r2SCAN+rVV10 predicts that one Ar atom in amorphous-phase Hf₂Si₂O₅N₂ (at one cell's bottleneck, in a ring of 2 Hf, 4 Si, 2 N and 4 O atoms, centred 1.83 Å from the nearest atom of the undisturbed glass, closest contact Ar to O 2.43 Å, at the transition state) (remark: a learned potential made the glass) has a Bader charge on Ar of 0.00 e, a largest single-atom displacement of the glass network of 0.67 Å and a deformation energy of the glass of 1.15 eV.

r2SCAN ΔSCF on r2SCAN+rVV10 geometries gives a surface N atom (bonded to 2 Si, and to Ga of the adsorbate; 0.3 Å below the adsorbate-free surface's top heavy atom; one of 3 alike) beside reacted GaEt3 (split into C2H5Ga (on N) and 2 × C2H5 (on Si)) on bare β-Si3N4(0001) (coverage 0.67 per nm²) (remark: its lab check passed, but had no case like this; the surface is metastable, as it has a lower form; other products may be lower) an E_B(N 1s) (adsorbate-free surface E_vac = 0, calibrated to one experimental line) of 402.23 eV, a ΔBE(N 1s) vs. the substrate peak of -0.40 eV, an initial-state contribution to the N 1s core-level shift relative to the substrate peak of -0.12 eV and a N 1s XPS shift due to final-state effects, measured from the substrate's own peak of -0.28 eV.

TASK gives an N vacancy near the interface of SiO2 on Si3N4 (model 2) (site in the amorphous Si₃N₄ film, 6.3 Å off interface 2, CN = 3 (Si)) (remark: one site in one model; the same calculation in HSE06 missed its lab check) an E(+2/+1) − E_V, with E_V of amorphous Si₃N₄ of 1.26 eV and an E(0/-1) − E_V, with E_V of amorphous Si₃N₄ of 2.41 eV.

RPBE predicts that isolated Co(ads) on biaxially strained Ru(0001) (ε = −1.5%, compressive) (remark: the same calculation in r2SCAN+rVV10 missed its lab check on metal adatoms) has an adsorption energy referenced to the isolated gas-phase atom (negative if bound) of -3.481 eV.

PW6B95-D3(BJ)//ωB97X-D3(BJ) predicts that the gas-phase proton-transfer reaction PtF₆ + HI → PtF₅I + HF (remark: the same calculation in ωB97M-V missed its lab check on transition metals' reaction enthalpies; strong spin-orbit coupling is left out) has a molar reaction enthalpy Δ_rH at T = 298 K of -196.8 kJ mol⁻¹.

DD-r2SCAN gives the Fe_Ga–V_N center in GaN (most stable configuration of each charge state) (remark: not checked against measurements) a lowest principal value of the force dipole tensor at defect charge q = -1, Fermi level at the top of the valence band (positive when it dilates the crystal) of -12.0 eV, an intermediate principal component of the defect elastic dipole in charge state -1, Fermi energy at the valence-band maximum, positive for a defect that expands the host of -2.7 eV and a largest eigenvalue of the defect force-dipole tensor at charge -1, with the Fermi level at the valence band edge (positive when the defect expands the lattice) of -2.7 eV.

HSE gives the Cl_O–Fe_Ga center in β-Ga₂O₃ (most stable configuration of each charge state) (remark: the supercell may bias an open shell's anisotropy; not checked against measurements) a lowest principal elastic dipole moment at charge 0 (positive sign: defect expands the lattice) of 13.2 eV, a second-largest principal component of the elastic dipole tensor for charge state 0 (positive if the defect expands the lattice) of 15.7 eV and a P_1 in the 0 charge state (elastic dipole principal values ordered P_1 ≥ P_2 ≥ P_3, positive for dilatation of the crystal) of 18.6 eV.

harmonic transition-state theory on rev-vdW-DF2 predicts that the surface reaction Co(CO)₃(NO)(ads) → Co(CO)₂(NO)(ads) + CO(ads) on Al/Co-terminated CoAl(110) with preadsorbed Co at a coverage of 17.6 nm⁻² (simulation cell of 0.91 nm² in the surface plane) (remark: this method missed its lab check on clean surfaces' barriers; only an estimate, as no saddle converged; may be too fast, as any rise to the separated fragments isn't counted; further bonds break past the saddle) has a log10 of the reactive sticking coefficient at 300 °C of 0.0.

rev-vdW-DF2 gives the surface reaction CH₂CNHCH₂_ads → CH₂CNHCH_ads + H_ads on single-crystal Ni(111) (remark: not checked against measurements) a reaction energy E_rxn, non-interacting separate adsorbates of -0.09 eV.

rev-vdW-DF2 gives the surface step CH₂NH₂* → CH₂* + NH₂* on Al-terminated ZrAl₃(110) with the D0₂₃ structure (remark: not checked against measurements) a reaction energy E_rxn, non-interacting separate adsorbates of -1.22 eV.

harmonic transition-state theory on optB88-vdW//rev-vdW-DF2 predicts that the dissociation of adsorbed CH₃CH₂I to adsorbed CH₂CH₂I and H on Mo(110) with 2.3 preadsorbed acetylacetonate ligands per nm² (1.75 nm² cell, acac: acetylacetonate) (remark: the same calculation in rev-vdW-DF2 missed its lab check on clean surfaces' barriers; the layer has a lower arrangement that the search missed; the path may rise further; only an estimate, as no saddle converged; may be too fast, as any rise to the separated fragments isn't counted; a reactant or product has no intact minimum; further bonds break past the saddle) has a log10 of the forward rate coefficient in s⁻¹ at 200 °C of 6.6, a log10 of the forward rate coefficient in s⁻¹ at 300 °C of 7.4 and a log10 of the forward rate coefficient in s⁻¹ at 400 °C of 8.0.

HSE gives Sn on Hf's site next to Ta on Hf's site in monoclinic HfO2 [P21/c] (charge 0, spin 1/2, about C1 symmetry, nucleus: Hf with 7 O at 2.05 to 2.24 Å, 3.96 Å from the atom with the most spin) (remark: hardly checked against measurements for such a metal; this charge is never the stable one; the isotropic part lacks core polarization) a smallest-magnitude principal value of the ¹⁷⁷Hf hyperfine tensor of 6.27 MHz, an intermediate-magnitude principal value of the ¹⁷⁷Hf hyperfine tensor of 6.56 MHz and a ¹⁷⁷Hf A-tensor eigenvalue of largest magnitude of 8.57 MHz.

HISS gives the point defect Na_Ga in GaAs (total spin moment of 1 μB in the -1 charge state and 0 μB in the -2 charge state) (remark: other motions may carry the capture; from an extrapolated curve; such barriers missed their lab check, and real ones can be far lower) a non-radiative electron-capture barrier by Marcus theory, starting from charge state -1 of 0.53 eV.

rev-vdW-DF2 predicts that the band of the O-H stretch of hydrogen-bonded OH bonded to Ga (one mode per cell) at the reacting site after the step O-H* + O-AlMe2* → (O)2AlMe* + CH4 (earlier: AlMe3 monomer binds at O-H and loses Me as CH4) on amorphous InGaZnO4 with 6.9 OH per nm² (1.2 nm² cell) (remark: such values missed their lab check in r2SCAN+rVV10; one small patch, and a learned potential made the glass; the product may have lower forms) has a harmonic wavenumber of 3671 cm-1.

r2SCAN+rVV10 predicts that layered hexagonal (held flat) GaN with In on 16.7% of the cation sites (clamped to the wurtzite phase's (0001) plane at 0% biaxial strain, one quasi-random Ga40In8N48 cell) has a mean net Bader charge of Ga of 1.68 e, a mean net Bader charge of In of 1.65 e and a mean net Bader charge of N of -1.68 e.

HSE gives the Nb_Zr–Oᵢ center in baddeleyite (ZrO₂) (most stable configuration of each charge state) (remark: not checked against measurements) a shift of the defect formation energy on -1.5% hydrostatic volume change, q = -1, Fermi level pinned at the valence band maximum of -50 meV, a shift of the defect formation energy on +1.5% hydrostatic volume change, q = -1, Fermi level pinned at the valence band maximum of 70 meV, an E_form(ε_biax = -2%) − E_form(ε_biax = 0), (001) plane, q = -1, E_F = E_V of -105 meV, an E_form(ε_biax = +2%) − E_form(ε_biax = 0), (001) plane, q = -1, E_F = E_V of 170 meV, a formation energy change ΔE_form at the VBM for defect charge -1 (uniaxial stress ∥ [100], -1% strain) of -59 meV and a formation energy change ΔE_form at the VBM for defect charge -1 (uniaxial stress ∥ [100], +1% strain) of 70 meV.

RPA@PBEsol//r2SCAN+rVV10 gives the reaction 1/2 I2(g) → I(surface) on I-adsorbed Si(100) (θ = 6.8 I/nm², clean starting surface: p(2×2), buckled dimers) (lateral cell area of 1.18 nm²) (remark: r2SCAN+rVV10 missed its lab check on metals) a mean energy change of the reaction on going from zero to this coverage of -1.83 eV.

r²SCAN gives the N_C–V_C center in 4H-SiC [P6₃mc] (C(h) and C(k) sites, total magnetization 1 μ_B (q = +2) and 0 μ_B (q = +1)) (remark: a lower electronic state was found; the pair isn't bound at some charges; the carrier changes its orbital on the way; such barriers missed their lab check, and real ones can be far lower) a height of the crossing point above the initial-state minimum in the configuration coordinate diagram, hole capture at q = +1 of 0.04 eV and a hole capture barrier from Marcus theory (initial charge state +1) of 0.03 eV.

harmonic transition-state theory on r2SCAN+rVV10//rev-vdW-DF2 predicts that the elementary step SiH₃N(CH₃)₂* → N(CH₃)₂* + SiH₃* over the Si termination of NbSi₂(101̄2) in the presence of preadsorbed fluorine (16.3 atoms/nm²) (simulation cell of 1.53 nm² in the surface plane) (remark: the same calculation in rev-vdW-DF2 missed its lab check on clean surfaces' barriers; the surface itself rearranges; it may split as it lands; the layer has a lower arrangement that the search missed; a structure isn't fully relaxed; the layer rearranges into a higher form than its reference, and a lower one may exist; may include a further rebuilding of the surface; the barrier may be too low, as DFT didn't follow the whole path; may be too fast, as any rise to the separated fragments isn't counted) has a log10 of the forward rate coefficient in s⁻¹ at 200 °C of -9.0, a log10 of the forward rate coefficient in s⁻¹ at 300 °C of -5.3 and a log10 of the forward rate coefficient in s⁻¹ at 400 °C of -2.7.

r2SCAN with a full core hole gives an O atom (neighbours Zn at 1.98 Å (which has 4 O), Zn at 2.07 Å (4 O), In at 2.14 Å (6 O), In at 2.24 Å (5 O)) in a-InGaZnO (In:Ga:Zn = 1:1:2) (defect-free quenched configuration #6, spectral broadening 1 eV, measured ZnO peak used as the energy calibration standard) (remark: not checked against measurements; a learned potential made the glass) a peak absorption cross section at the oxygen K edge (1st peak out of 4) of 0.86 Mb, a X-ray absorption cross-section σ at the 2nd of 4 O K-edge peaks of 0.99 Mb, an O K-edge XANES peak cross-section (peak 3 of 4) of 0.31 Mb and an O K-edge NEXAFS peak height (absolute cross section, 4th of 4 peaks) of 0.41 Mb.

DD-RSH-CAM gives the point defect Ir_Ti in rhombohedral TiBaO₃ a nearest-neighbour Ir–O distance, charge state +1 of 1.85 Å, an Ir dopant offset from the lattice site at q = +1 of 0.19 Å, a nearest-neighbour Ir–O distance, charge state 0 of 1.96 Å, an Ir dopant offset from the lattice site at q = 0 of 0.18 Å, a nearest-neighbour Ir–O distance, charge state -1 of 2.08 Å and an Ir dopant offset from the lattice site at q = -1 of 0.17 Å.

r2SCAN+rVV10 gives the Pt_5 cluster on W(110) with a 1/2 ML (2×1) O overlayer in threefold hollows (remark: this method missed its lab check; reactions weren't searched for, so a lower one may exist) an energy of the surface-bond-breaking configuration relative to the lowest-energy intact configuration of -4.66 eV.

r2SCAN-D4/SMD//B3LYP-D4 with no outer waters gives the aqueous equilibrium [Mn(H₂O)₆]²⁺ + C₁₀H₁₂N₂O₈⁴⁻ ⇌ [Mn(C₁₀H₁₂N₂O₈)(H₂O)]²⁻ + 5 H₂O (ligand, in any protonation state: ethylenediaminetetraacetate) (remark: the same calculation in ωB97M-V/SMD missed its lab check; the method's mean absolute error on like measurements is 10.1 log units) a log10 of the complex formation constant at 25 °C of 40.4.

CCSD(T)//ωB97X-D3(BJ) gives the gas-phase dissociation GeCl3(OMe) → GeCl3 + OCH3 (remark: not checked against measurements) a bond dissociation energy at 0 K of 3.82 eV.